crystal; symmetry; functional; ΔEf [eV per atom]
HgAu₂SiSTe₃; Cm; PBEsol; -0.06